Re₃Fe₁₃ [Amm2]
functional: r²SCAN
density: 10.91 g/cm³
energy above competing phases: 50 meV/atom
cohesive energy: 5.15 eV/atom
states at Fermi level: 0.50 per eV per atom

Zr₂Au [I4/mmm]
functional: r²SCAN
density: 9.93 g/cm³
energy above competing phases: -2 meV/atom
cohesive energy: 5.39 eV/atom
states at Fermi level: 0.42 per eV per atom

CuAu-I GaAlAs₂
functional: r2SCAN+rVV10
density: 4.52 g/cm³
energy above competing phases: 4 meV/atom
cohesive energy: 3.74 eV/atom

Lu₆WO₁₂ [R-3]
functional: r²SCAN
density: 9.67 g/cm³
energy above competing phases: -9 meV/atom
cohesive energy: 7.13 eV/atom

Nb₅Se₂S₂ [C2/m]
functional: r²SCAN
density: 7.02 g/cm³
energy above competing phases: 17 meV/atom
cohesive energy: 5.71 eV/atom
states at Fermi level: 0.52 per eV per atom

BiScCr₂O₈ [F222]
functional: r2SCAN+U
density: 5.22 g/cm³
energy above competing phases: 114 meV/atom

Nb2Co21B6 [Fm-3m]
functional: r²SCAN
density: 8.65 g/cm³
energy above competing phases: 22 meV/atom
cohesive energy: 5.34 eV/atom
states at Fermi level: 0.71 per eV per atom

Y₃Co₂B₂N₃ [I4/mmm]
functional: r²SCAN
density: 6.26 g/cm³
energy above competing phases: -3 meV/atom
cohesive energy: 6.17 eV/atom
states at Fermi level: 0.20 per eV per atom

Sc₃MgAu₄ [Im-3m]
functional: r2SCAN+rVV10
density: 10.51 g/cm³
energy above competing phases: 33 meV/atom
cohesive energy: 4.46 eV/atom
states at Fermi level: 0.58 per eV per atom

Mg2Hg [Pnma]
functional: PBEsol
density: 6.64 g/cm³
energy above competing phases: -13 meV/atom
states at Fermi level: 0.39 per eV per atom

Mg₂MnPd₅ [Pbam]
functional: r²SCAN
density: 8.66 g/cm³
energy above competing phases: 8 meV/atom
cohesive energy: 3.97 eV/atom
states at Fermi level: 0.28 per eV per atom

Sr₃IrO₆ [P2₁/c]
functional: r²SCAN
density: 6.23 g/cm³
energy above competing phases: 14 meV/atom
cohesive energy: 5.25 eV/atom

YRe₂SiC [Pnma]
functional: r²SCAN
density: 10.67 g/cm³
energy above competing phases: -52 meV/atom
cohesive energy: 6.86 eV/atom
states at Fermi level: 0.34 per eV per atom

Ta2Co6B [Fm-3m]
functional: revTPSS
density: 12.28 g/cm³
states at Fermi level: 0.52 per eV per atom

Sm₂InH₂ [I4/mmm]
functional: HSE06+D3
density: 7.83 g/cm³
energy above competing phases: -37 meV/atom

V₄SiC₂ [Cmcm]
functional: r²SCAN
density: 5.59 g/cm³
energy above competing phases: 54 meV/atom
cohesive energy: 6.12 eV/atom
states at Fermi level: 0.53 per eV per atom

Y₃In₂Ga₃O₁₂ garnet
functional: r²SCAN
density: 5.98 g/cm³
energy above competing phases: -9 meV/atom
cohesive energy: 5.73 eV/atom

NaCu(SO4)F [C2/c]
functional: r2SCAN+U
density: 3.61 g/cm³
energy above competing phases: -10 meV/atom

CaMg4Ag2 [P42/mnm]
functional: r²SCAN
density: 3.70 g/cm³
energy above competing phases: 8 meV/atom
cohesive energy: 2.28 eV/atom
states at Fermi level: 0.39 per eV per atom

orthorhombic CrVO₄
functional: r2SCAN+U
density: 4.01 g/cm³
energy above competing phases: -6 meV/atom

SrBi3O6 [R-3]
functional: r²SCAN
density: 8.19 g/cm³
energy above competing phases: 116 meV/atom
cohesive energy: 4.10 eV/atom
states at Fermi level: 0.11 per eV per atom

WSeS [P-3m1]
functional: r2SCAN+rVV10
density: 8.43 g/cm³
energy above competing phases: 11 meV/atom
cohesive energy: 5.48 eV/atom

NbNiP₂ [Pnma]
functional: r²SCAN
density: 6.46 g/cm³
energy above competing phases: 11 meV/atom
cohesive energy: 5.26 eV/atom
states at Fermi level: 0.32 per eV per atom
lab value: density = 6.25 g/cm³ (orthorhombic, directly measured density)

pyrochlore Cd₂Ru₂O₇
functional: r²SCAN
density: 6.88 g/cm³
energy above competing phases: -99 meV/atom
cohesive energy: 4.36 eV/atom

AgIn2SbTe2 [I-4m2]
functional: r²SCAN
density: 5.73 g/cm³
energy above competing phases: 8 meV/atom
cohesive energy: 2.78 eV/atom

alpha-Ge₃N₄
functional: r²SCAN
density: 5.20 g/cm³
energy above competing phases: -130 meV/atom
cohesive energy: 4.53 eV/atom
lab value: density = 5.25 g/cm³ (α)

Y2Ni3Si5 [Ibam]
functional: r²SCAN
density: 5.52 g/cm³
energy above competing phases: -3 meV/atom
cohesive energy: 5.36 eV/atom
states at Fermi level: 0.25 per eV per atom

Sc4CoGe8 [Pmm2]
functional: r²SCAN
density: 5.90 g/cm³
energy above competing phases: 39 meV/atom
cohesive energy: 4.53 eV/atom
states at Fermi level: 0.41 per eV per atom

Co₃GaAl₃ [R-3m]
functional: r²SCAN
density: 6.06 g/cm³
energy above competing phases: 111 meV/atom
cohesive energy: 4.32 eV/atom
states at Fermi level: 0.37 per eV per atom

Y2SiTe [R-3m]
functional: HSE06
density: 5.07 g/cm³
energy above competing phases: 16 meV/atom

trirutile-type Li₂MoF₆
functional: r2SCAN+U
density: 3.74 g/cm³
energy above competing phases: -41 meV/atom

Y4ThN5 [I4/m]
functional: r²SCAN
density: 7.16 g/cm³
energy above competing phases: 3 meV/atom
cohesive energy: 6.55 eV/atom
states at Fermi level: 0.15 per eV per atom